Relaxed structures from a DFT study of these cases:
- Mo in place of one Co atom in the top plane of the Co/Si-terminated CoSi2(110) surface
- Mo in place of one Co atom 1.9 Å below the Co/Si-terminated CoSi2(110) surface
- Mo in place of one Co atom 3.8 Å below the Co/Si-terminated CoSi2(110) surface

They can include metastable forms, forms that only their symmetry keeps from distorting, and reference structures, such as a clean host or a free molecule. Many lattices were held, and may come from another functional. Learned potentials proposed many of the starting structures, and made any amorphous part.

A slab (23 Co, 1 Mo and 48 Si atoms), relaxed in rev-vdW-DF2 with the first 24 atoms held:
72
Lattice="9.2596 0 0 -3.0865 8.73 0 0 0 23" pbc="T T F"
Si 0.772 1.091 5.5
Co 3.086 1.091 5.5
Si 5.401 1.091 5.5
Co 0 3.274 5.5
Si 2.315 3.274 5.5
Si 6.945 3.274 5.5
Si -0.772 5.456 5.5
Si 3.858 5.456 5.5
Co 6.173 5.456 5.5
Si 0.772 7.639 5.5
Co 3.086 7.639 5.5
Si 5.402 7.639 5.5
Co 0 0 7.39
Si 2.315 0 7.39
Si 6.945 0 7.39
Si -0.772 2.183 7.39
Si 3.858 2.183 7.39
Co 6.173 2.183 7.39
Si 0.772 4.365 7.39
Co 3.087 4.365 7.39
Si 5.401 4.365 7.39
Si -2.315 6.548 7.39
Co 0 6.548 7.39
Si 2.315 6.548 7.39
Si 0.784 1.104 9.265
Co 3.098 1.091 9.269
Si 5.411 1.112 9.295
Co 0.001 3.281 9.291
Si 2.323 3.279 9.291
Si 6.941 3.282 9.282
Si -0.777 5.459 9.286
Si 3.856 5.451 9.291
Co 6.167 5.458 9.305
Si 0.757 7.628 9.295
Co 3.075 7.642 9.285
Si 5.39 7.634 9.267
Co -0.006 0.016 11.124
Si 3.873 2.201 11.142
Si 2.283 6.521 11.146
Si -0.778 8.721 11.146
Si 6.928 0.032 11.163
Si -0.771 2.185 11.172
Co 6.184 2.236 11.196
Si 0.762 4.331 11.214
Co 3.087 4.368 11.194
Co -0.026 6.517 11.194
Si 6.919 6.54 11.204
Si 5.413 4.415 11.255
Co 3.117 1.093 12.982
Co 3.026 7.617 12.989
Si 5.326 7.666 12.959
Si 0.805 0.975 13.107
Si 5.418 1.088 13.078
Co -0.007 3.183 13.112
Si 2.322 3.251 13.091
Si 6.919 3.285 13.134
Si -0.781 5.414 13.086
Si 3.825 5.439 13.131
Si 0.725 7.608 13.101
Co 6.175 5.556 13.191
Si 8.494 1.917 14.888
Co 6.178 2.102 14.927
Si 0.738 4.41 14.913
Si 2.226 6.534 14.925
Si 2.486 0.11 14.967
Si 3.847 2.156 14.957
Co 3.019 4.341 14.956
Si 5.326 4.261 14.994
Co -0.157 6.544 14.971
Si 3.794 8.622 14.993
Mo 6.305 8.199 15.119
Si 7.008 5.842 15.461

A slab (23 Co, 1 Mo and 48 Si atoms), relaxed in rev-vdW-DF2 with the first 24 atoms held:
72
Lattice="9.2596 0 0 -3.0865 8.73 0 0 0 23" pbc="T T F"
Si 0.772 1.091 5.5
Co 3.086 1.091 5.5
Si 5.401 1.091 5.5
Co 0 3.274 5.5
Si 2.315 3.274 5.5
Si 6.945 3.274 5.5
Si -0.772 5.456 5.5
Si 3.858 5.456 5.5
Co 6.173 5.456 5.5
Si 0.772 7.639 5.5
Co 3.086 7.639 5.5
Si 5.402 7.639 5.5
Co 0 0 7.39
Si 2.315 0 7.39
Si 6.945 0 7.39
Si -0.772 2.183 7.39
Si 3.858 2.183 7.39
Co 6.173 2.183 7.39
Si 0.772 4.365 7.39
Co 3.087 4.365 7.39
Si 5.401 4.365 7.39
Si -2.315 6.548 7.39
Co 0 6.548 7.39
Si 2.315 6.548 7.39
Si 0.76 1.075 9.309
Co 3.08 1.086 9.276
Si 5.4 1.094 9.279
Co -0.005 3.266 9.291
Si 2.31 3.272 9.276
Si 6.942 3.274 9.279
Si -0.769 5.457 9.286
Si 3.858 5.462 9.276
Co 6.175 5.464 9.276
Si 0.772 7.636 9.286
Co 3.093 7.646 9.291
Si 5.413 7.656 9.309
Si 3.866 2.207 11.136
Si 5.38 4.349 11.136
Si 2.313 0.003 11.178
Si 6.956 0.003 11.188
Co 6.176 2.181 11.165
Si 8.489 2.171 11.188
Si 0.762 4.365 11.179
Co 3.068 4.378 11.166
Co 0.002 6.546 11.173
Si 6.941 6.548 11.178
Si 2.312 6.557 11.179
Co -3.081 8.727 11.252
Co 3.12 1.133 12.996
Co 6.145 5.41 12.996
Si 5.425 1.111 13.091
Si 6.934 3.245 13.091
Co -0.002 3.263 13.061
Si 2.309 3.294 13.086
Si -0.797 5.469 13.072
Si 3.837 5.455 13.086
Co 3.096 7.644 13.061
Si 0.751 7.659 13.072
Si 0.793 1.042 13.205
Si 5.455 7.635 13.205
Si -0.767 2.191 14.943
Si 3.863 2.246 14.924
Si 5.344 4.339 14.924
Co 3.022 4.411 14.936
Si 0.719 4.466 14.914
Co -0.137 6.645 14.941
Si 2.203 6.563 14.914
Si 3.852 8.723 14.942
Si 2.553 0.196 15.028
Co 6.172 2.184 14.955
Si 6.84 6.258 15.027
Mo -2.936 8.624 15.408

A slab (23 Co, 1 Mo and 48 Si atoms), relaxed in rev-vdW-DF2 with the first 24 atoms held:
72
Lattice="9.2596 0 0 -3.0865 8.73 0 0 0 23" pbc="T T F"
Si 0.772 1.091 5.5
Co 3.086 1.091 5.5
Si 5.401 1.091 5.5
Co 0 3.274 5.5
Si 2.315 3.274 5.5
Si 6.945 3.274 5.5
Si -0.772 5.456 5.5
Si 3.858 5.456 5.5
Co 6.173 5.456 5.5
Si 0.772 7.639 5.5
Co 3.086 7.639 5.5
Si 5.402 7.639 5.5
Co 0 0 7.39
Si 2.315 0 7.39
Si 6.945 0 7.39
Si -0.772 2.183 7.39
Si 3.858 2.183 7.39
Co 6.173 2.183 7.39
Si 0.772 4.365 7.39
Co 3.087 4.365 7.39
Si 5.401 4.365 7.39
Si -2.315 6.548 7.39
Co 0 6.548 7.39
Si 2.315 6.548 7.39
Si 0.776 1.085 9.272
Co 3.083 1.096 9.269
Si 5.395 1.101 9.282
Co 0.022 3.271 9.255
Si 2.345 3.294 9.31
Si 6.961 3.287 9.263
Si -0.771 5.45 9.282
Si 3.855 5.455 9.301
Si 0.763 7.636 9.289
Co 3.075 7.641 9.266
Si 5.381 7.628 9.261
Co 6.172 5.462 9.378
Si 6.908 0.039 11.134
Si 8.473 2.142 11.09
Si 0.812 4.332 11.138
Si -0.791 8.701 11.142
Si 3.849 2.198 11.162
Co 6.155 2.256 11.159
Co -0.011 6.517 11.183
Si 2.31 6.566 11.157
Co 6.148 8.678 11.151
Co 3.147 4.405 11.257
Si 6.934 6.51 11.327
Si 5.438 4.447 11.353
Co 0.056 3.133 12.926
Co 3.049 1.077 12.988
Si 7.027 3.237 13.03
Si -0.585 5.329 13.03
Co 3.022 7.718 12.986
Si 5.291 7.661 13.041
Si 0.752 0.983 13.088
Si 5.349 1.153 13.058
Si 2.321 3.274 13.123
Si 0.729 7.622 13.104
Si 3.792 5.501 13.218
Mo 6.364 5.574 13.888
Co 6.078 2.349 14.85
Si 2.377 0.056 14.937
Si 8.428 2.055 14.911
Co 6.104 8.586 14.904
Si 6.832 0.092 14.961
Si 3.66 2.14 15.02
Co 2.67 4.514 15.038
Co 0.074 6.317 14.956
Si 2.345 6.776 14.985
Si 0.462 4.033 15.055
Si 4.854 4.272 15.28
Si -1.926 6.912 15.797

A slab (23 Co, 1 Mo and 48 Si atoms), relaxed in rev-vdW-DF2 with the first 24 atoms held:
72
Lattice="9.2596 0 0 -3.0865 8.73 0 0 0 23" pbc="T T F"
Si 0.772 1.091 5.5
Co 3.086 1.091 5.5
Si 5.401 1.091 5.5
Co 0 3.274 5.5
Si 2.315 3.274 5.5
Si 6.945 3.274 5.5
Si -0.772 5.456 5.5
Si 3.858 5.456 5.5
Co 6.173 5.456 5.5
Si 0.772 7.639 5.5
Co 3.086 7.639 5.5
Si 5.402 7.639 5.5
Co 0 0 7.39
Si 2.315 0 7.39
Si 6.945 0 7.39
Si -0.772 2.183 7.39
Si 3.858 2.183 7.39
Co 6.173 2.183 7.39
Si 0.772 4.365 7.39
Co 3.087 4.365 7.39
Si 5.401 4.365 7.39
Si -2.315 6.548 7.39
Co 0 6.548 7.39
Si 2.315 6.548 7.39
Co -0.006 3.278 9.246
Si 0.79 1.112 9.257
Co 3.111 1.074 9.282
Si 5.43 1.13 9.348
Si 2.301 3.249 9.257
Si 6.956 3.241 9.287
Si -0.738 5.457 9.287
Si 3.808 5.478 9.259
Si 0.745 7.599 9.348
Co 3.053 7.662 9.314
Si 5.364 7.679 9.259
Co 6.19 5.444 9.353
Si 5.152 4.22 10.941
Si -2.261 6.831 10.941
Si 2.371 0.032 11.192
Si 6.968 0.03 11.189
Co 0.011 0.107 11.153
Si 3.847 2.119 11.192
Si -0.74 2.233 11.169
Si 0.735 4.318 11.169
Co 2.99 4.319 11.153
Si 2.295 6.515 11.189
Co 6.212 2.261 11.323
Co -0.061 6.485 11.323
Mo 6.79 5.02 12.499
Si 4.107 5.31 13.021
Co 3.278 7.503 13.011
Si 5.623 7.453 13.021
Si 0.848 1.046 13.127
Co 3.182 1.024 13.062
Si 2.383 3.217 13.127
Co 0.02 3.26 13.079
Si 5.499 0.944 13.206
Si 0.943 7.596 13.206
Si 7.11 2.795 13.412
Si -0.265 5.46 13.412
Co 3.34 4.254 14.903
Si 5.675 4.305 14.851
Si -2.167 6.31 14.851
Co -2.897 8.528 14.903
Si 3.964 2.005 15.044
Si 2.578 6.459 15
Si 4.029 8.512 15
Si -0.569 8.689 15.044
Si -0.501 2.05 15.138
Si 0.987 4.154 15.139
Co 6.278 1.915 15.19
Co 0.287 6.538 15.19

A slab (23 Co, 1 Mo and 48 Si atoms), relaxed in rev-vdW-DF2 with the first 24 atoms held:
72
Lattice="9.2596 0 0 -3.0865 8.73 0 0 0 23" pbc="T T F"
Si 0.772 1.091 5.5
Co 3.086 1.091 5.5
Si 5.401 1.091 5.5
Co 0 3.274 5.5
Si 2.315 3.274 5.5
Si 6.945 3.274 5.5
Si -0.772 5.456 5.5
Si 3.858 5.456 5.5
Co 6.173 5.456 5.5
Si 0.772 7.639 5.5
Co 3.086 7.639 5.5
Si 5.402 7.639 5.5
Co 0 0 7.39
Si 2.315 0 7.39
Si 6.945 0 7.39
Si -0.772 2.183 7.39
Si 3.858 2.183 7.39
Co 6.173 2.183 7.39
Si 0.772 4.365 7.39
Co 3.087 4.365 7.39
Si 5.401 4.365 7.39
Si -2.315 6.548 7.39
Co 0 6.548 7.39
Si 2.315 6.548 7.39
Si 0.759 1.06 9.311
Co 3.074 1.1 9.273
Si 5.397 1.105 9.288
Co 0.023 3.257 9.285
Si 2.341 3.297 9.311
Si 6.955 3.267 9.267
Si -0.762 5.449 9.267
Si 3.856 5.463 9.274
Co 6.179 5.452 9.311
Si 0.757 7.638 9.288
Co 3.071 7.65 9.293
Si 5.395 7.638 9.274
Si 3.86 2.183 11.146
Si -0.772 8.728 11.146
Si 6.91 0.004 11.194
Si 8.494 2.14 11.15
Co 6.173 2.212 11.174
Si 0.813 4.373 11.15
Co 3.15 4.398 11.224
Si 5.448 4.401 11.239
Co -0.028 6.538 11.174
Si 6.926 6.492 11.238
Si 2.3 6.579 11.194
Co 6.163 8.659 11.224
Co 3.092 1.087 12.996
Co -0.03 3.295 12.977
Si 6.947 3.312 13.046
Si -0.806 5.441 13.046
Si 0.774 1.127 13.108
Si 5.399 1.078 13.064
Si 2.283 3.26 13.108
Si 3.78 5.373 13.117
Si 0.783 7.645 13.064
Co 3.112 7.621 13.093
Si 5.454 7.74 13.117
Co 6.18 2.261 14.853
Co -0.072 6.515 14.853
Co 0.037 0.085 14.991
Si 2.356 0.064 14.963
Si 6.919 0.168 15.041
Si 3.811 2.123 14.963
Si -0.722 2.255 14.976
Si 0.719 4.294 14.976
Co 3.019 4.302 14.991
Si 2.148 6.516 15.042
Mo 4.612 6.561 15.099
Si 5.36 4.262 15.159
Si -2.231 6.62 15.159

A slab (23 Co, 1 Mo and 48 Si atoms), relaxed in rev-vdW-DF2 with the first 24 atoms held:
72
Lattice="9.2596 0 0 -3.0865 8.73 0 0 0 23" pbc="T T F"
Si 0.772 1.091 5.5
Co 3.086 1.091 5.5
Si 5.401 1.091 5.5
Co 0 3.274 5.5
Si 2.315 3.274 5.5
Si 6.945 3.274 5.5
Si -0.772 5.456 5.5
Si 3.858 5.456 5.5
Co 6.173 5.456 5.5
Si 0.772 7.639 5.5
Co 3.086 7.639 5.5
Si 5.402 7.639 5.5
Co 0 0 7.39
Si 2.315 0 7.39
Si 6.945 0 7.39
Si -0.772 2.183 7.39
Si 3.858 2.183 7.39
Co 6.173 2.183 7.39
Si 0.772 4.365 7.39
Co 3.087 4.365 7.39
Si 5.401 4.365 7.39
Si -2.315 6.548 7.39
Co 0 6.548 7.39
Si 2.315 6.548 7.39
Co 3.084 1.083 9.267
Si 5.383 1.114 9.281
Co -0.007 3.268 9.267
Si 2.314 3.273 9.297
Si 6.917 3.283 9.281
Si -0.744 5.446 9.281
Si 3.859 5.457 9.298
Co 6.18 5.462 9.267
Si 0.79 7.615 9.281
Co 3.09 7.647 9.267
Si 0.757 1.071 9.351
Si 5.416 7.659 9.35
Si 6.83 0.09 11.107
Si 8.365 2.26 11.107
Si -2.192 6.47 11.107
Si -0.658 8.64 11.107
Si 3.775 2.151 11.227
Co 6.054 2.266 11.2
Si 0.77 4.276 11.227
Co 3.086 4.365 11.22
Si 5.403 4.454 11.226
Co 0.119 6.463 11.2
Si 2.398 6.578 11.226
Mo 0 0 11.724
Co 2.891 0.98 13.06
Si 5.326 1.123 13.13
Co -0.04 3.053 13.06
Si 2.302 3.256 13.127
Si 6.889 3.333 13.13
Si -0.717 5.396 13.13
Si 3.87 5.473 13.127
Co 6.213 5.676 13.06
Si 0.846 7.607 13.13
Co 3.28 7.749 13.06
Si 0.733 1.036 13.851
Si 5.439 7.692 13.85
Si 3.774 2.112 14.989
Co 6.1 2.233 14.958
Si 0.733 4.263 14.989
Co 3.086 4.364 14.952
Si 5.44 4.467 14.989
Co 0.072 6.496 14.958
Si 2.398 6.617 14.989
Si 6.799 0.011 15.249
Si 8.429 2.316 15.248
Si -2.257 6.414 15.249
Si -0.627 8.719 15.249
Co 9.258 -0.001 15.659

A slab (23 Co, 1 Mo and 48 Si atoms), relaxed in rev-vdW-DF2 with the first 24 atoms held:
72
Lattice="9.2596 0 0 -3.0865 8.73 0 0 0 23" pbc="T T F"
Si 0.772 1.091 5.5
Co 3.086 1.091 5.5
Si 5.401 1.091 5.5
Co 0 3.274 5.5
Si 2.315 3.274 5.5
Si 6.945 3.274 5.5
Si -0.772 5.456 5.5
Si 3.858 5.456 5.5
Co 6.173 5.456 5.5
Si 0.772 7.639 5.5
Co 3.086 7.639 5.5
Si 5.402 7.639 5.5
Co 0 0 7.39
Si 2.315 0 7.39
Si 6.945 0 7.39
Si -0.772 2.183 7.39
Si 3.858 2.183 7.39
Co 6.173 2.183 7.39
Si 0.772 4.365 7.39
Co 3.087 4.365 7.39
Si 5.401 4.365 7.39
Si -2.315 6.548 7.39
Co 0 6.548 7.39
Si 2.315 6.548 7.39
Co 3.152 1.149 9.226
Co 6.141 5.375 9.226
Si 0.776 1.081 9.335
Si 5.439 1.117 9.316
Si 6.934 3.229 9.316
Co -0.008 3.264 9.31
Si 2.302 3.304 9.304
Si -0.766 5.446 9.273
Si 3.826 5.459 9.303
Si 0.783 7.637 9.273
Si 5.413 7.639 9.335
Co 3.093 7.65 9.31
Si 2.542 0.1 11.045
Si 6.926 6.3 11.045
Si 6.913 0.053 11.233
Si 8.427 2.194 11.232
Si 3.773 2.262 11.22
Si 0.662 4.414 11.237
Co 2.984 4.438 11.233
Si 5.298 4.419 11.22
Co -0.099 6.617 11.237
Si 2.232 6.635 11.237
Co 6.081 2.247 11.257
Mo -2.863 8.572 11.582
Co 2.74 1.124 13.027
Co 6.027 5.773 13.027
Co -0.193 3.377 13.116
Co 2.925 7.786 13.117
Si 5.184 1.211 13.17
Si 2.143 3.391 13.158
Si 6.759 3.439 13.17
Si -0.901 5.585 13.201
Si 3.69 5.579 13.158
Si 0.608 7.718 13.201
Si 0.5 1.253 13.617
Si 5.159 7.841 13.618
Si 3.581 2.208 14.98
Co 5.903 2.374 14.995
Si 0.595 4.465 15.048
Co 2.946 4.464 14.997
Si 5.285 4.618 14.98
Si 2.162 6.681 15.049
Co -0.174 6.671 15.062
Si 6.615 0.136 15.182
Si 2.184 0.157 15.157
Si 8.25 2.448 15.182
Si 6.753 6.618 15.157
Co 9.022 0.168 15.437

A slab (23 Co, 1 Mo and 48 Si atoms), relaxed in rev-vdW-DF2 with the first 24 atoms held:
72
Lattice="9.2596 0 0 -3.0865 8.73 0 0 0 23" pbc="T T F"
Si 0.772 1.091 5.5
Co 3.086 1.091 5.5
Si 5.401 1.091 5.5
Co 0 3.274 5.5
Si 2.315 3.274 5.5
Si 6.945 3.274 5.5
Si -0.772 5.456 5.5
Si 3.858 5.456 5.5
Co 6.173 5.456 5.5
Si 0.772 7.639 5.5
Co 3.086 7.639 5.5
Si 5.402 7.639 5.5
Co 0 0 7.39
Si 2.315 0 7.39
Si 6.945 0 7.39
Si -0.772 2.183 7.39
Si 3.858 2.183 7.39
Co 6.173 2.183 7.39
Si 0.772 4.365 7.39
Co 3.087 4.365 7.39
Si 5.401 4.365 7.39
Si -2.315 6.548 7.39
Co 0 6.548 7.39
Si 2.315 6.548 7.39
Si 0.737 1.068 9.302
Co 3.057 1.103 9.282
Si 5.385 1.105 9.289
Co -0.003 3.244 9.296
Si 2.318 3.301 9.281
Si 6.926 3.285 9.289
Si -0.745 5.441 9.294
Si 3.833 5.445 9.281
Co 6.152 5.48 9.282
Si 0.795 7.619 9.294
Co 3.114 7.651 9.296
Si 5.412 7.679 9.302
Si 2.382 0.059 11.089
Si 6.912 6.464 11.089
Si 6.984 0.031 11.157
Si 8.472 2.135 11.157
Si 3.866 2.201 11.206
Co 6.172 2.184 11.189
Si 0.759 4.377 11.181
Co 3.074 4.374 11.197
Si 5.387 4.351 11.206
Co -0.003 6.55 11.212
Si 2.3 6.556 11.181
Co -0.055 3.217 13.003
Co 3.123 7.71 13.003
Co 3.045 1.118 13.063
Si 5.372 1.148 13.142
Si 2.29 3.324 13.139
Si 6.882 3.283 13.142
Si 3.804 5.463 13.138
Co 6.134 5.486 13.064
Mo -1.621 7.694 13.064
Si -0.744 5.342 13.151
Si 0.889 7.651 13.151
Si 0.694 1.213 13.406
Si 5.261 7.672 13.406
Si 3.794 2.211 14.975
Co 6.118 2.222 15.005
Si 0.676 4.346 15.031
Co 3.023 4.41 14.989
Si 5.353 4.416 14.975
Co -0.059 6.59 14.976
Si 2.302 6.644 15.03
Si -0.802 2.296 15.124
Si 3.742 8.722 15.124
Co 9.221 0.027 15.218
Si 2.38 0.168 15.238
Si 6.808 6.431 15.238
